Simulation summary

Si dangling bond back-bonded to three O atoms near the interface of SiO₂ on Si₀.₇₅Ge₀.₂₅(110) strained to Si, 4.3 Å into the amorphous SiO2 from interface 2, total charge 0, reaction: Si-H + H2O → Si-OH + H2 by DFT (r2SCAN) (remark: one path at one site in one model; may include a change elsewhere in the stack; only H's modes are counted; not checked against measurements) => ZPE correction to Ea,fwd with ordinary hydrogen (protium) -0.170 eV, zero-point energy correction to the forward activation energy, with deuterium -0.120 eV, ZPE correction to the reverse activation energy (H) 0.034 eV, ΔZPE of the reverse barrier with deuterium 0.024 eV, ZPE correction to the reaction energy (H) -0.204 eV, ZPE correction to the reaction energy (D) -0.144 eV
near-interface Si dangling bond (back bonds: 2 Si, 1 O) in Al₂O₃ on Si(001), 0.6 Å into the Si from interface 1, the upper (001) face of Si against Al2O3, total charge -1, reaction: Si-H → H in one of that atom's back bonds by DFT (r2SCAN) (remark: one path at one site in one model; a carrier stays in the bands, so the reacting atoms have another charge; only H's modes are counted, with one too many at the saddle; the same calculation in HSE06 missed its lab check) => ZPE correction to Ea,fwd with ordinary hydrogen (protium) -0.051 eV, zero-point energy correction to the forward activation energy, with deuterium -0.036 eV, ZPE correction to the reverse activation energy (H) -0.020 eV, ΔZPE of the reverse barrier with deuterium -0.014 eV, ZPE correction to the reaction energy (H) -0.031 eV, ZPE correction to the reaction energy (D) -0.022 eV